{"compound": "Ga2Al2As3Sb", "space_group": "C2, No. 5", "system": "under biaxial strain of -1% in the (001) plane", "method": "DFT-r2SCAN", "lowest optical phonon at the zone centre (negative if imaginary) [cm⁻¹]": 80.54}
{"compound": "LaIrZn", "space_group": "P-6m2, No. 187", "method": "DFT-HSE06", "volume [Å³/atom]": 22.0}
{"compound": "Ti3Se5Te", "space_group": "P3m1, No. 156", "method": "HSE06+D3(BJ)", "theoretical band gap [eV]": 0.00}
{"compound": "BaLaS2F", "space_group": "P4/nmm, No. 129", "system": "under biaxial strain of +0.5% in the (100) plane", "method": "DFT-HSE06", "lattice constant c [Å]": 14.76, "density [g/cm³]": 4.540, "mean distance to the nearest neighbour [Å]": 2.693, "shortest distance from La to its first shell of neighbours [Å]": 2.595, "longest distance from La to its first shell of neighbours [Å]": 2.595, "strain normal to the (100) plane [%]": -0.334}
{"compound": "Y2InN", "space_group": "P6_3/mmc, No. 194", "method": "DFT-r2SCAN", "lattice constant a [Å]": 3.534, "lattice constant c [Å]": 15.70, "density [g/cm³]": 5.995, "mean distance to the nearest neighbour [Å]": 2.652}
{"compound": "Lu3HfPd4", "space_group": "Cm, No. 8", "system": "[001] axis strained uniaxially by +0.8%", "method": "DFT-r2SCAN", "lowest optical phonon at the zone centre (negative if imaginary) [cm⁻¹]": 29.59}
{"compound": "defect chalcopyrite MgGa2Se4", "method": "DFT-HSE06", "lowest optical phonon at the zone centre (negative if imaginary) [cm⁻¹]": 80.19}
{"compound": "Ta2Se", "space_group": "P4/nmm", "system": "+1.6% uniaxial strain along [100]", "method": "rVV10", "remark": "without LO-TO splitting", "highest zone-center phonon frequency [cm-1]": 205}